formula & symmetry & theory & result \\
\hline
Sr2PdIn2Sn4 & I4/mmm & r²SCAN & volume-specific absorption cross-section σ$_{abs}$/V of a small sphere in H₂O (400–700 nm) 15 μm²/μm³; volume-specific absorption cross-section σ$_{abs}$/V of a small sphere in H₂O (700–1350 nm) 4.5 μm²/μm³ \\
monoclinic V$_6$CS$_2$ & C2/m, no. 12 & r²SCAN & volume-specific absorption cross-section σ$_{abs}$/V of a small sphere in H₂O (400–700 nm) 12 μm²/μm³; volume-specific absorption cross-section σ$_{abs}$/V of a small sphere in H₂O (700–1350 nm) 3.9 μm²/μm³ \\
monoclinic LaCe$_3$Y$_2$N$_6$ & C2/m, no. 12 & r²SCAN & occupation n_4f per Ce atom 1.0; occupied Ce 4f band center relative to the Fermi level -1.08 eV; occupation n_4d per Y atom 1.4; occupied Y 4d band center relative to the Fermi level -2.81 eV; occupation n_2p per N atom 4.0; occupied N 2p band center relative to the Fermi level -2.84 eV \\
monoclinic Y$_4$MgSe$_7$ & Cm, no. 8 & r2SCAN+rVV10 & elastic constant C$_{44}$ 26.0 GPa; elastic constant C$_{55}$ 26.0 GPa; elastic constant C$_{66}$ 44.0 GPa; elastic constant C$_{15}$ -2.9 GPa; elastic constant C$_{25}$ 2.2 GPa; elastic constant C$_{35}$ -4.0 GPa \\